First-principles data

amorphous SiO<sub>2</sub> surface with 4.1 OH groups per nm², loss peak (mostly the O-H stretch of OH bonded to Si) in the infrared difference spectrum (after less before, reacting groups only, field normal to the surface, 20 cm-1 line width) of the step O-H* + SiMe3(OEt) → O-SiMe3* + EtOH, 1.5 nm² surface cell by r2SCAN+rVV10 (remark: not checked against measurements; one small patch, and a learned potential made the glass; the product may have lower forms) -> IR intensity loss per cell (equivalent single line of the same peak height) 5.0 km/mol
otherwise hydrogen-terminated Si(110) surface, loss peak (mostly the antisymmetric C-H stretch of CH3 bonded to Si) in the infrared difference spectrum (after less before, reacting groups only, field normal to the surface, 20 cm-1 line width) of the step SiH2CH3* → SiH* + CH4(g) (at two bonded surface atoms (Si-SiH2CH3 and Si-H)), 1.3 nm² surface cell by r2SCAN+rVV10 (remark: not checked against measurements; this method's intensities are noisy on Si and Ge, and weak ones by twofold or more; the product may have lower forms) -> IR intensity loss per cell (equivalent single line of the same peak height) 2.0 km/mol
hydroxylated monoclinic HfO2(-111), with 2.3 terminal OH and 2.3 bridging OH per nm², loss peak (mostly the O-H stretch of hydrogen-bonded OH bonded to two Hf) in the infrared difference spectrum (after less before, reacting groups only, field normal to the surface, 20 cm-1 line width) of the step O-H* + MoO2Cl2 → O-MoO2Cl* + HCl, 1.3 nm² cell by r2SCAN+rVV10 (remark: not checked against measurements; the product may have lower forms) -> IR intensity loss per cell (equivalent single line of the same peak height) 75 km/mol